Computed values

Q: What does HSE12s give for a neutral Ru-on-Sc antisite in NbRhRuSc [F-43m, #216] (32-atom cell)?
A: The average DOS within approximately ±0.4 eV of the Fermi level is 0.521 states/eV per atom.

Q: What does optB88-vdW give for Ba2PdSr [Immm, #71]?
A: The average DOS within approximately ±0.4 eV of the Fermi level is 0.685 states/eV per atom.

Q: What does BEEF-vdW give for CaHf2Ir2 [I4/mmm, #139]?
A: The average DOS within approximately ±0.4 eV of the Fermi level is 0.605 states/eV per atom.

Task: estimate the r²SCAN result for W substituting for Ta in TaCo3 [I4/mmm] (1 in 8).
Answer: average DOS within approximately ±0.4 eV of the Fermi level 0.878 states/eV per atom, spin polarization near the Fermi level -61.89 %, total spin magnetic moment of the cell 22.31 μB and maximum spin magnetic moment on a single atom 1.317 μB

Task: estimate the vdW-DF-cx result for an Ag substitutional on Al in gamma-AlTi (1 in 16).
Answer: average DOS within approximately ±0.4 eV of the Fermi level 0.913 states/eV per atom

Task: estimate the HSE06 result for Ca2Pt3Sn [R-3m, #166].
Answer: average DOS within approximately ±0.4 eV of the Fermi level 0.341 states/eV per atom

Q: What does GGA-PBEsol give for Ga6HfV6 [Immm, #71] (remark: doubtful: it relaxed to a cell whose proportions differ from the given one's by over 8%)?
A: The average DOS within approximately ±0.4 eV of the Fermi level is 0.843 states/eV per atom.

Task: estimate the r²SCAN+SOC result for Al2HfMg [P4/mmm, #123].
Answer: average DOS within approximately ±0.4 eV of the Fermi level 0.309 states/eV per atom

Q: What does r²SCAN give for a B substitutional on C in C2Hf4SbTe [P-6m2, #187] (1 in 8)?
A: The average DOS within approximately ±0.4 eV of the Fermi level is 0.337 states/eV per atom.

Q: What does GGA-PBEsol give for AsMo2P2 [Cm, #8]?
A: The average DOS within approximately ±0.4 eV of the Fermi level is 0.251 states/eV per atom and the ΔH_mix relative to Mo2P3 (P-6m2) and Mo2As3 (P-6m2) is 30.48 meV atom⁻¹.

Task: estimate the HISS result for the neutral Zn vacancy (next to 4 Sc and 4 Zr) in ScZn3Zr2 [P4/mmm, #123] (24-atom cell).
Answer: average DOS within approximately ±0.4 eV of the Fermi level 0.555 states/eV per atom

Task: estimate the HSE06 result for an O substitutional on B in B2Cu5Pd5 [F-43m, #216] (1 in 4).
Answer: average DOS within approximately ±0.4 eV of the Fermi level 0.233 states/eV per atom

Task: estimate the HISS result for Cd substituting for Au in LaAu2ZnAl2 [C2/m] (1 in 8).
Answer: average DOS within approximately ±0.4 eV of the Fermi level 0.351 states/eV per atom

Task: estimate the N12 result for the neutral Zr vacancy (next to 3 C) in AlCNZr3 [P-3m1, #164] (36-atom cell).
Answer: average DOS within approximately ±0.4 eV of the Fermi level 0.445 states/eV per atom

Q: What does HISS give for a Bi substitutional on Sb in NiSbSn [R-3m, #166] (1 in 8)?
A: The average DOS within approximately ±0.4 eV of the Fermi level is 0.358 states/eV per atom.

Q: What does LDA give for a S substitutional on N (next to 3 Mo and 2 Zr) in MoN2Zr [P-6m2, #187] (1 in 16)?
A: The average DOS within approximately ±0.4 eV of the Fermi level is 0.478 states/eV per atom.

Task: estimate the r²SCAN+D3(BJ) result for a neutral Pd vacancy in CaYRhPd [F-43m] (32-atom cell).
Answer: average DOS within approximately ±0.4 eV of the Fermi level 0.431 states/eV per atom

Task: estimate the r²SCAN+SOC result for a neutral Ag vacancy in Hf2ZrAgN [P4/mmm] (30-atom cell).
Answer: average DOS within approximately ±0.4 eV of the Fermi level 0.721 states/eV per atom

Task: estimate the vdW-DF2 result for a Ru substitutional on Sb in In4N2PSb [Amm2, #38] (1 in 4).
Answer: average DOS within approximately ±0.4 eV of the Fermi level 0.214 states/eV per atom

Task: estimate the GGA-PBEsol result for a F substitutional on O in Ba2O6SnY [Fm-3m, #225] (1 in 18).
Answer: average DOS within approximately ±0.4 eV of the Fermi level 0.704 states/eV per atom

Task: estimate the r²SCAN+rVV10 result for an Ag substitutional on Cu in Ca4Cu [Cc, #9] (1 in 6).
Answer: average DOS within approximately ±0.4 eV of the Fermi level 0.868 states/eV per atom

Task: estimate the GGA-PBEsol result for Hf2NZr [C2/m, #12].
Answer: average DOS within approximately ±0.4 eV of the Fermi level 0.691 states/eV per atom

Task: estimate the r²SCAN result for the neutral Ag vacancy in AgBi6Pt [R-3, #148] (32-atom cell).
Answer: average DOS within approximately ±0.4 eV of the Fermi level 0.493 states/eV per atom

Q: What does vdW-DF3-opt1 give for AgAu3Sn3 [R-3, #148]?
A: The average DOS within approximately ±0.4 eV of the Fermi level is 0.357 states/eV per atom.